Q: What does RPBE//rev-vdW-DF2 give for the surface reaction Mo(PF$_{3}$)$_{6}$_ads → Mo(PF$_{3}$)$_{5}$_ads + PF$_{3}$_ads on Mo(110) with an I precoverage of 3.4 × 10¹⁴ atoms/cm² (periodic surface cell of 1.75 square nanometres) (remark: this method puts whole depositions too far uphill; a ligand is bound by another atom than usual; an adsorbed state may be short-lived)?
A: The ΔE$_{rxn}$ (species adsorbed separately) is 0.71 eV.

Q: What does r2SCAN+rVV10 give for the ligand transfer F* + HBr → Br* + HF, which hands Br to a top Hf atom (originally bonded to 5 F and 3 O) on HfO$_{2}$($\bar{1}$11) (monoclinic, fluorinated surface, 18.3 F/nm²) (in-plane supercell area: 1.31 nm2) (remark: not checked against measurements; a surface atom is also pulled from its site; other bonds change too; the starting site has a lower form; the surface is metastable, as it has a lower form)?
A: The energy of the adsorbed product state with respect to the separated reactants is 0.08 eV.

Task: estimate the rev-vdW-DF2 result for the reaction Ru(cyclo[CCHCHCHCH])(Cp)* → Ru(Cp)* + cyclo[CCHCHCHCH]* on Al/Ru-terminated RuAl(110) (remark: this method puts whole depositions too far uphill; an adsorbate's ring lies on the surface, and has nearly left its metal).
Answer: ΔE$_{rxn}$ (species adsorbed separately) 0.06 eV

Task: estimate the optB88-vdW//rev-vdW-DF2 result for the reaction Co(Me-amd)2* → Co(CH3NC(CH3)NCH2)(Me-amd)* + H* on Co/Si-terminated CoSi2(110) (Me-amd: N,N'-dimethylacetamidinate) (remark: this method puts whole depositions too far uphill).
Answer: ΔE$_{rxn}$ (species adsorbed separately) -0.26 eV